Simulation summary

an N vacancy near the interface of pseudomorphic Al0.25Ga0.75N on GaN(0001), 6.2 Å into the GaN from interface 2, the N face, (000-1), of GaN against Al0.25Ga0.75N, total charge +1, reaction: the N vacancy + H2 → 2 H on its cations by r2SCAN + transition-state theory with a kT/h prefactor (remark: one path at one site in one model; not checked against measurements) → log10 of the backward rate constant in s⁻¹, including ZPE correction, at 125 °C -11.0, log10 of the backward rate constant in s⁻¹, including ZPE correction, at 400 °C -1.0
an O vacancy near the interface of orthorhombic HfO2(100) on amorphous SiO2, 5.0 Å into the amorphous SiO2 from interface 1, total charge 0, reaction: Si-Si + a free H atom → Si• + H-Si, or a bridge of H by r2SCAN + transition-state theory with a kT/h prefactor (remark: one path at one site in one model; an end point may not be fully relaxed; may include a change elsewhere in the stack; not checked against measurements) → log10 of the backward rate constant in s⁻¹, including ZPE correction, at 125 °C -2.7, log10 of the backward rate constant in s⁻¹, including ZPE correction, at 400 °C 3.9